First-principles data

HSE06 hybrid DFT run on BiGaHf2Ni2 (P-4m2) finished: computed bandgap = 0.38 eV
HSE06 hybrid DFT run on MoSe6Te2Zr3 (P3m1), at 4.5 GPa finished: computed bandgap = 0.00 eV
BEEF-vdW run on In2STe2 (P2/m) finished: computed bandgap = 0.00 eV
DFT-LDA run on S2Sb3Te (P-3m1) finished: computed bandgap = 0.15 eV
HSE06+D3(BJ) run on C9H8BrNO (P-1) finished: computed bandgap = 4.07 eV
BLYP run on F6LiTiTl (P312), (0001) biaxial strain, ε = +3% finished: computed bandgap = 3.77 eV
WC run on L12 AgPt3 (Pm-3m), uniaxial strain ∥ [110]: -0.5% finished: computed bandgap = 0.00 eV
PBEsol+SOC run on Co4MgIn3 (P4/mmm) finished: computed bandgap = 0.00 eV
r2SCAN meta-GGA run on Na2O4RbTc (I-4) finished: computed bandgap = 1.20 eV
HSE06 hybrid DFT run on AlN, applied [1-100]–[11-20] shear of +1.5% finished: computed bandgap = 5.62 eV [experimental value: unstrained AlN (wurtzite, P63mc): band gap 6.23 eV (direct)]
r2SCAN meta-GGA run on Sr2NiAuAl4 (Amm2), -2% biaxial strain in the (001) plane finished: computed bandgap = 0.00 eV
AM05 run on Ag3La2Pd (Pmm2), lattice fixed to that of La2Ag3Ni finished: computed bandgap = 0.00 eV
DFT-LDA run on BaCo4O8Sr (P-31m), lattice fixed to that of BaSrFe4O8 finished: computed bandgap = 0.00 eV
r2SCAN meta-GGA run on Al6Cu3Rh (P3m1) finished: computed bandgap = 0.00 eV
DFT (PBEsol) run on Zr5PtFe4 (P4/mmm), spins alternating (110) planes finished: computed bandgap = 0.00 eV
TPSS run on NiO8Pb2Pd (Imm2) finished: computed bandgap = 0.00 eV
r2SCAN meta-GGA run on cubic Laves phase EuRh2, (001) biaxial strain, ε = -3.6% finished: computed bandgap = 0.00 eV
HSE06 hybrid DFT run on Li2In2SiS6 (Cc) finished: computed bandgap = 3.30 eV [experimental value: band gap 3.61 eV]
HSE03 run on CuFeBr2I2 (P1), +2% biaxial strain in the (001) plane finished: computed bandgap = 1.81 eV
DFT-LDA run on LiNbO3-type MnO3Ti finished: computed bandgap = 1.11 eV
DFT (PBEsol) run on Au4TiZn3 (I4/mmm) finished: computed bandgap = 0.00 eV
HSE06 hybrid DFT run on AgHgO2PS2 (C2) finished: computed bandgap = 2.61 eV
SOGGA11 run on CoPtSe4 (C2/m) finished: computed bandgap = 0.00 eV
HSE06 hybrid DFT run on Cu7Pd3 (C2/m), uniaxial strain ∥ [001]: +2.4% finished: computed bandgap = 0.00 eV